First-principles data

* trigonal Al2 Mg2 S5 in P-3m1: r2SCAN+rVV10 calculated layer band gap 2.51 eV, calculated layer least direct gap 2.87 eV